conversion of adsorbed NH<sub>3</sub> and adsorbed oxygen into adsorbed NH<sub>2</sub> and adsorbed OH on Rh(111)
functional: RPBE//rev-vdW-DF2
remark: not checked against measurements
ΔE<sub>rxn</sub> (species adsorbed separately): 0.59 eV

reaction Ir(acac)(CO)* → Ir(acac)* + CO* on Si-terminated IrSi(011) (axes b < a < c), acac: acetylacetonate
functional: r²SCAN+rVV10//rev-vdW-DF2
remark: this method puts whole depositions too far uphill
ΔE<sub>rxn</sub> (species adsorbed separately): 1.34 eV

*AlClI<sub>3</sub> → *AlClI<sub>2</sub> + *I on Al<sub>3</sub>Ta(110) (Al-terminated)
functional: r²SCAN+rVV10//rev-vdW-DF2
remark: this method puts whole depositions too far uphill; a bond is so stretched that an adsorbate may be little more than its pieces
ΔE<sub>rxn</sub> (species adsorbed separately): -0.84 eV

dissociation of adsorbed WOF<sub>3</sub> into adsorbed WF<sub>3</sub> and O on W(110)
functional: optB88-vdW//rev-vdW-DF2
remark: this method puts whole depositions too far uphill
ΔE<sub>rxn</sub> (species adsorbed separately): -0.42 eV

surface step Ru(CH<sub>2</sub>CHCHCH<sub>2</sub>)* + O* → Ru* + CH<sub>2</sub>CHCHCH<sub>2</sub>O* on the Ru(10-11) surface
functional: r²SCAN+rVV10//rev-vdW-DF2
remark: this method puts whole depositions too far uphill
ΔE<sub>rxn</sub> (species adsorbed separately): 0.70 eV

Ni(NO)* dissociation to Ni* + NO* over Al/Ni-terminated NiAl(110)
functional: rev-vdW-DF2
remark: this method puts whole depositions too far uphill
ΔE<sub>rxn</sub> (species adsorbed separately): 0.27 eV

amorphous hydrogenated silicon-rich nitride (SiN:H) with 13 atomic percent hydrogen (simulation cell Si<sub>52</sub>N<sub>56</sub>H<sub>16</sub>), reaction Si-H + HF → Si-F + H2 of one molecule with one Si-H bond, one representative 1.47 Å bond, attacked Si coordinated by 1 H and 3 N, leaving H by 1 Si
functional: PBE0-D3(BJ) on r²SCAN+rVV10 geometries
remark: the same calculation in r2SCAN+rVV10 missed its lab check on reaction energies; the glass is a bond-switching model
energy change on reaction (starting from the free gas and the empty glass, by-product lost to the gas phase, negative if energetically favoured): -1.20 eV

methylated amorphous SiO2 (a model of SiOCH), with 2.8 Si-CH3 and 1.4 OH per nm², carrying the product of O-H* + Ru(C6H6)(chd) → O-Ru(C6H6)(chd·H)*, reaction Ru(C6H6)(chd·H)* + H2 → RuH(C6H6)(chd·H)* + H* (with that H on an atom that held the fragment), 1.45 nm² periodic slab model
functional: ωB97M-V//r²SCAN+rVV10
remark: not checked against measurements; a product has no bond to the surface, and might desorb; one patch of a glass that a learned potential made; other bonds change too; the slab may have a lower form
reaction energy from the separated reactants to the adsorbed products: -0.44 eV

amorphous TiO2 with 4.1 OH per nm², reaction O-H* + HfI4 → O-HfI3* + HI, 1.46 nm² cell
functional: r²SCAN+rVV10
remark: not checked against measurements; one patch of a glass that a learned potential made
reaction energy from the separated reactants to the adsorbed products: -1.79 eV
reaction energy to the fully separated products, referenced to the separated reactants: -1.26 eV
byproduct desorption energy, E<sub>des</sub>: 0.52 eV

the reaction Cu(acac)2* + H* → Cu(acac)* + Hacac* on Cu(111), Hacac: acetylacetone (enol), acac: acetylacetonate
functional: RPBE//rev-vdW-DF2
remark: this method puts whole depositions too far uphill
ΔE<sub>rxn</sub> (species adsorbed separately): -0.96 eV

otherwise hydrogen-covered silicon (001)-(2×1) surface, reaction GeH3* + H* → GeH2* + H2(g) (elimination from an adsorbed fragment; the group's H leaves with the other site's H) at the two atoms of one dimer (Ge-GeH3 and Ge-H), 2.36 nm² simulation cell
functional: RPBE//r²SCAN+rVV10
remark: not checked against measurements
best-site reaction energy, products separated: 0.93 eV

amorphous-phase Si<sub>2</sub>N<sub>2</sub>O, reaction Si-O + HBr → Si-Br + H-O of one molecule with one Si-O bond, representative scissile bond of 1.6 Å, attacked Si center bearing 3 O and 1 N, departing O 2-fold coordinated by Si with a bond angle of 145°
functional: PBE0-D3(BJ) on r²SCAN+rVV10 geometries
remark: the same calculation in r2SCAN+rVV10 missed its lab check on reaction energies; a learned potential made the glass; other bonds change too; the attacked bond doesn't fully break
Δ<sub>r</sub>E relative to the infinitely separated molecule and glass, negative if exoergic: 1.95 eV

SiH<sub>2</sub>OH* dissociation to SiH<sub>2</sub>* + OH* on Si-terminated MoSi<sub>2</sub>(112) (tetragonal phase)
functional: rev-vdW-DF2
remark: not checked against measurements
ΔE<sub>rxn</sub> (species adsorbed separately): -0.33 eV

the reaction C6H6* → cyclo[CCHCHCHCHCH]* + H* on Ir(111)
functional: RPBE//rev-vdW-DF2
remark: not checked against measurements
ΔE<sub>rxn</sub> (species adsorbed separately): 0.60 eV

conversion of adsorbed Si<sub>2</sub>H<sub>6</sub> and adsorbed fluorine into adsorbed SiH<sub>3</sub>SiH<sub>2</sub> and adsorbed HF on Mo(111)
functional: r²SCAN+rVV10//rev-vdW-DF2
remark: not checked against measurements
ΔE<sub>rxn</sub> (species adsorbed separately): -0.20 eV

the reaction BBB* → B2* + B* on Ru/Si-terminated CsCl-type RuSi(110)
functional: r²SCAN+rVV10//rev-vdW-DF2
remark: not checked against measurements; the surface itself rearranges
ΔE<sub>rxn</sub> (species adsorbed separately): 0.39 eV